First-principles data

transition-state theory on PBEsol with r²SCAN+rVV10's prefactor gives an individual molybdenum adatom on a two-monolayer pseudomorphic tantalum film on W(110) (remark: not checked against measurements; the added element's arrangement is assumed) a per-path rate constant for hopping in the lowest-barrier direction at 25 °C of 15000 s⁻¹, a per-path rate constant for hopping in the lowest-barrier direction at 100 °C of 680000 s⁻¹, a per-path rate constant for hopping in the lowest-barrier direction at 250 °C of 5.2e+07 s⁻¹ and a per-path rate constant for hopping in the lowest-barrier direction at 400 °C of 5.8e+08 s⁻¹.

transition-state theory on RPBE with PBEsol's prefactor predicts that a Cu self-adatom on Cu(100) with 25 at.% W in the outermost layer (remark: not checked against measurements; the search for paths was incomplete; a lower route may have been missed; a lower site may have been missed; the added element's arrangement is assumed) has a per-path rate constant for hopping in the lowest-barrier direction at 25 °C of 26000 s⁻¹, a per-path rate constant for hopping in the lowest-barrier direction at 100 °C of 1.1e+06 s⁻¹, a per-path rate constant for hopping in the lowest-barrier direction at 250 °C of 8.5e+07 s⁻¹ and a per-path rate constant for hopping in the lowest-barrier direction at 400 °C of 9.2e+08 s⁻¹.

transition-state theory on PBEsol with r²SCAN+rVV10's prefactor predicts that an isolated Cu adatom on 2 ML of pseudomorphic Cu on Ru(0001) (remark: not checked against measurements; the added element's arrangement is assumed; only a scale, as the barrier is under 3 kT) has a per-path rate constant for hopping in the lowest-barrier direction at 25 °C of 4.8e+11 s⁻¹, a per-path rate constant for hopping in the lowest-barrier direction at 100 °C of 6.6e+11 s⁻¹, a per-path rate constant for hopping in the lowest-barrier direction at 250 °C of 9.4e+11 s⁻¹ and a per-path rate constant for hopping in the lowest-barrier direction at 400 °C of 1.1e+12 s⁻¹.

transition-state theory on PBEsol with r²SCAN+rVV10's prefactor predicts that a single Ir adatom on Ir(111) with Cu in a quarter of its top layer (remark: not checked against measurements; the added element's arrangement is assumed) has a per-path rate constant for hopping in the lowest-barrier direction at 25 °C of 0.00051 s⁻¹, a per-path rate constant for hopping in the lowest-barrier direction at 100 °C of 0.74 s⁻¹, a per-path rate constant for hopping in the lowest-barrier direction at 250 °C of 3000 s⁻¹ and a per-path rate constant for hopping in the lowest-barrier direction at 400 °C of 300000 s⁻¹.